[PBEsol] LiTaCoAl [F-43m]: bulk modulus = 164 GPa